Computed values

Crystal & Symmetry & Functional & Sb 5s orbital occupancy per atom & Centre of gravity of the occupied Sb 5s states with respect to the top of the valence band [eV] & Sb 5p orbital occupancy per atom & Centre of gravity of the occupied Sb 5p states with respect to the top of the valence band [eV] & As 4s orbital occupancy per atom & Centre of gravity of the occupied As 4s states with respect to the top of the valence band [eV] \\
\hline
SbAsO₄ & P2₁/m & r2SCAN+rVV10 & 1.6 & -5.51 & 1.4 & -3.92 & 0.5 & -9.28 \\